Simulation summary

## zero-bias MIM junction of FE Hf0.5Zr0.5O2(111) (Pca2_1) with Ru(0001) on both sides, 6 cation planes thick, ordered alloy, hcp Ru strained to fit the film, abrupt single-domain model, polarization counted from cubic fluorite, with 1/2 O added for each outermost cation at its top interface, polarized away from the top interface, at the interface that the polarization points away from
r²SCAN+rVV10 results
remark: not checked against measurements
number of contacts per unit area between film O and electrode Ru atoms: 22.1 per nm²
minimum O(film)–Ru(electrode) interatomic distance d_min: 1.99 Å
interatomic distance averaged over O(film)···Ru(electrode) contacts: 2.15 Å
number of contacts per unit area between film Hf and electrode Ru atoms: 11.0 per nm²
minimum Hf(film)–Ru(electrode) interatomic distance d_min: 3.14 Å
interatomic distance averaged over Hf(film)···Ru(electrode) contacts: 3.48 Å

## SiN(CH3)2(a) → N(CH3)2(a) + Si(a) on the Mo(111) facet
r²SCAN+rVV10//rev-vdW-DF2 results
remark: the same calculation in rev-vdW-DF2 missed its lab check
reaction barrier measured from the adsorbed reactant: 0.43 eV

## gaseous RhCp(CO)(PMe3), name: carbonyl(cyclopentadienyl)(trimethylphosphine)rhodium
r²SCAN-D4//ωB97X-D3(BJ) results
remark: not checked against measurements
vertical ionization potential: 6.57 eV
adiabatic ionization energy: 6.31 eV

## Al2O3 (amorphous, 7.2 surface F per nm²), surface F atom (bonded to 2 Al; 0.1 Å above the adsorbate-free surface's top heavy atom) beside intact adsorbed TaCl5, adsorbate coverage of 0.90 per nm²
HSE06 ΔSCF on r²SCAN+rVV10 geometries results
remark: its lab check passed, but had no case like this; one small patch, and a learned potential made the glass; the surface is metastable, as it has a lower form; a bond of the surface opens
F 1s core ionization energy (relative to the vacuum level of the surface with no adsorbate, calibrated using one experimental peak): 692.84 eV

## SiBr4 adsorbed on Si-terminated ZrSi2(021) (axes c < a < b)
detailed balance with unit sticking on rev-vdW-DF2 results
remark: this method missed its lab check on binding energies
log10(k_d/s⁻¹) for desorption at 200 °C: 11.9
log10(k_d/s⁻¹) for desorption at 300 °C: 12.7
log10(k_d/s⁻¹) for desorption at 400 °C: 13.1

## encounter complex in the gas-phase silyl-transfer reaction between TaBr5 and Si2H6 yielding Ta(SiH3)Br4 and SiH3Br, 2S+1 = 1
ωB97X-D3(BJ) results
Si–Br distance (bond formed in the reaction): 3.59 Å
Mayer bond order (MBO) of the Si–Br bond created during the reaction: 0.02

## rhombohedral MoS2, molybdenum-site sodium
DD-RSH-CAM results
ZPL (h⁺ capture at q = -2): 0.76 eV
lattice reorganization energy λ (h⁺ capture, initial q = -2): 0.03 eV
photoluminescence peak energy for radiative recombination of a valence-band hole with the defect in charge state -2: 0.73 eV
full width at half maximum of the emission band at 300 K for hole capture at charge -2: 0.10 eV

## gaseous IrF5I
r²SCAN-D4//ωB97X-D3(BJ) results
remark: the doublet is spin-contaminated, so the true gap may be twice this; strong spin-orbit coupling is left out
energy of the doublet relative to the quartet: 40.8 kJ/mol